r²SCAN+U gives σ-Ni<sub>2</sub>P<sub>2</sub>O<sub>7</sub> (calculated at 600 K) a frequency below which heat is carried in 100 nm grains (50%) of 80 cm-1 and a frequency below which heat is carried in 100 nm grains (90%) of 330 cm-1.

r²SCAN+rVV10 predicts that HfBa<sub>2</sub>Te<sub>2</sub>S<sub>2</sub> [I4/mmm] (calculated at 600 K) has a frequency below which heat is carried in 100 nm grains (50%) of 52 cm-1 and a frequency below which heat is carried in 100 nm grains (90%) of 148 cm-1.

r²SCAN+U gives NiBa<sub>4</sub>SbO<sub>8</sub> [Cmmm] (calculated at 300 K) a frequency below which heat is carried in 100 nm grains (50%) of 62 cm-1 and a frequency below which heat is carried in 100 nm grains (90%) of 250 cm-1.

r2SCAN gives ZnBa<sub>2</sub>Ge<sub>2</sub>O<sub>7</sub> [P-42<sub>1</sub>m] (calculated at 300 K) a frequency below which heat is carried in 100 nm grains (50%) of 47 cm-1 and a frequency below which heat is carried in 100 nm grains (90%) of 316 cm-1.

r2SCAN gives MgBa<sub>3</sub>GeN<sub>4</sub> [Pnna] (calculated at 300 K) a frequency below which heat is carried in 100 nm grains (50%) of 58 cm-1 and a frequency below which heat is carried in 100 nm grains (90%) of 364 cm-1.

r2SCAN gives orthorhombic Tb2TiO5 (at 300 K) a frequency below which heat is carried in 100 nm grains (50%) of 76 cm-1 and a frequency below which heat is carried in 100 nm grains (90%) of 264 cm-1.

r2SCAN gives SnHfBa<sub>2</sub>O<sub>6</sub> [Fm-3m] (calculated at 600 K) a frequency below which heat is carried in 100 nm grains (50%) of 128 cm-1 and a frequency below which heat is carried in 100 nm grains (90%) of 310 cm-1.

r2SCAN predicts that VAlGd<sub>3</sub>S<sub>7</sub> [P6<sub>3</sub>] (calculated at 600 K) has a frequency below which heat is carried in 100 nm grains (50%) of 41 cm-1 and a frequency below which heat is carried in 100 nm grains (90%) of 143 cm-1.

r2SCAN predicts that AgZn2AlS4 [I-42m] (at 300 K) has a frequency below which heat is carried in 100 nm grains (50%) of 61 cm-1 and a frequency below which heat is carried in 100 nm grains (90%) of 128 cm-1.

r2SCAN predicts that TaBO4 [I41/amd] (at 300 K) has a frequency below which heat is carried in 100 nm grains (50%) of 129 cm-1 and a frequency below which heat is carried in 100 nm grains (90%) of 339 cm-1.

r2SCAN predicts that ZnAu2F8 [P21/c] (at 300 K) has a frequency below which heat is carried in 100 nm grains (50%) of 38 cm-1 and a frequency below which heat is carried in 100 nm grains (90%) of 165 cm-1.

r²SCAN+rVV10 gives Ga<sub>2</sub>MgTe<sub>2</sub>Se<sub>2</sub> [P1] (calculated at 300 K) a frequency below which heat is carried in 100 nm grains (50%) of 42 cm-1 and a frequency below which heat is carried in 100 nm grains (90%) of 86 cm-1.

r²SCAN+U gives MoSnGaO<sub>6</sub> [P4<sub>2</sub>nm] (calculated at 300 K) a frequency below which heat is carried in 100 nm grains (50%) of 114 cm-1 and a frequency below which heat is carried in 100 nm grains (90%) of 258 cm-1.

r2SCAN predicts that Y3ScS6 [R-3] (at 600 K) has a frequency below which heat is carried in 100 nm grains (50%) of 52 cm-1 and a frequency below which heat is carried in 100 nm grains (90%) of 136 cm-1.

r²SCAN+rVV10 predicts that NaLa6OsI12 [R-3] (at 300 K) has a frequency below which heat is carried in 100 nm grains (50%) of 19 cm-1 and a frequency below which heat is carried in 100 nm grains (90%) of 88 cm-1.

r²SCAN+U gives cubic perovskite CoRbF<sub>3</sub> (calculated at 300 K) a frequency below which heat is carried in 100 nm grains (50%) of 129 cm-1 and a frequency below which heat is carried in 100 nm grains (90%) of 298 cm-1.

r2SCAN predicts that Pt<sub>4</sub>TiHf<sub>2</sub>Sb<sub>4</sub> [I-42m] (calculated at 600 K) has a frequency below which heat is carried in 100 nm grains (50%) of 53 cm-1 and a frequency below which heat is carried in 100 nm grains (90%) of 105 cm-1.

r2SCAN gives FeLaN<sub>2</sub> [P3<sub>1</sub>21] (calculated at 300 K) a frequency below which heat is carried in 100 nm grains (50%) of 67 cm-1 and a frequency below which heat is carried in 100 nm grains (90%) of 141 cm-1.

r2SCAN gives Cr<sub>5</sub>CsSe<sub>8</sub> [C2/m] (calculated at 300 K) a frequency below which heat is carried in 100 nm grains (50%) of 70 cm-1 and a frequency below which heat is carried in 100 nm grains (90%) of 131 cm-1.

r2SCAN gives ordered Sr<sub>0.5</sub>Ca<sub>0.5</sub>In<sub>2</sub>O<sub>4</sub> [R3m] (calculated at 300 K) a frequency below which heat is carried in 100 nm grains (50%) of 61 cm-1 and a frequency below which heat is carried in 100 nm grains (90%) of 176 cm-1.

r²SCAN+rVV10 gives TlAgThSe3 [Cmcm] (at 300 K) a frequency below which heat is carried in 100 nm grains (50%) of 57 cm-1 and a frequency below which heat is carried in 100 nm grains (90%) of 143 cm-1.

r²SCAN+U gives ZnNiSnO4 [Imma] (at 600 K) a frequency below which heat is carried in 100 nm grains (50%) of 83 cm-1 and a frequency below which heat is carried in 100 nm grains (90%) of 216 cm-1.

r2SCAN gives johachidolite (AlCaB<sub>3</sub>O<sub>7</sub>) (calculated at 600 K) a frequency below which heat is carried in 100 nm grains (50%) of 209 cm-1 and a frequency below which heat is carried in 100 nm grains (90%) of 701 cm-1.

r2SCAN gives VCr<sub>3</sub>AlS<sub>8</sub> [R3m] (calculated at 600 K) a frequency below which heat is carried in 100 nm grains (50%) of 70 cm-1 and a frequency below which heat is carried in 100 nm grains (90%) of 151 cm-1.

r²SCAN+rVV10 gives SnCdAsP [I2<sub>1</sub>2<sub>1</sub>2<sub>1</sub>] (calculated at 600 K) a frequency below which heat is carried in 100 nm grains (50%) of 41 cm-1 and a frequency below which heat is carried in 100 nm grains (90%) of 105 cm-1.

r2SCAN predicts that Ca8P5Cl [I-4] (at 600 K) has a frequency below which heat is carried in 100 nm grains (50%) of 66 cm-1 and a frequency below which heat is carried in 100 nm grains (90%) of 231 cm-1.

r²SCAN+U gives MgFeVP<sub>4</sub>O<sub>14</sub> [P1] (calculated at 600 K) a frequency below which heat is carried in 100 nm grains (50%) of 66 cm-1 and a frequency below which heat is carried in 100 nm grains (90%) of 276 cm-1.

r²SCAN+U predicts that NiCa<sub>2</sub>Te<sub>4</sub>O<sub>10</sub>Cl<sub>2</sub> [P-1] (calculated at 300 K) has a frequency below which heat is carried in 100 nm grains (50%) of 55 cm-1 and a frequency below which heat is carried in 100 nm grains (90%) of 307 cm-1.

r²SCAN+rVV10 predicts that PbS [P6<sub>3</sub>mc] (calculated at 300 K) has a frequency below which heat is carried in 100 nm grains (50%) of 48 cm-1 and a frequency below which heat is carried in 100 nm grains (90%) of 155 cm-1.

r2SCAN gives CdBeGe<sub>2</sub>P<sub>4</sub> [I-4] (calculated at 600 K) a frequency below which heat is carried in 100 nm grains (50%) of 65 cm-1 and a frequency below which heat is carried in 100 nm grains (90%) of 151 cm-1.

r2SCAN predicts that RhSbS [P2<sub>1</sub>3] (calculated at 600 K) has a frequency below which heat is carried in 100 nm grains (50%) of 77 cm-1 and a frequency below which heat is carried in 100 nm grains (90%) of 130 cm-1.

r2SCAN predicts that WMg<sub>2</sub>SrN<sub>4</sub> [Pmn2<sub>1</sub>] (calculated at 300 K) has a frequency below which heat is carried in 100 nm grains (50%) of 71 cm-1 and a frequency below which heat is carried in 100 nm grains (90%) of 233 cm-1.